Simulation summary

r2SCAN predicts that the 24 In atoms in reduced-density amorphous InGaZnO₄ (ρ = 5.53 g cm⁻³) (defect-free quenched configuration #1) (remark: not checked against measurements; a learned potential made the glass) has a mean initial-state In 1s binding-energy shift (of the 11 bonded to 5 O, relative to the mean of all) of 0.04 eV and a mean initial-state In 1s binding-energy shift (of the 13 bonded to 6 O, relative to the mean of all) of -0.03 eV.